Computed values

r²SCAN gives a Sb dopant on a C site in β-silicon carbide a nearest-neighbor Sb-Si distance (charge state +1) of 2.30 angstrom and a Sb dopant offset from the lattice site at q = +1 of 0.00 angstrom.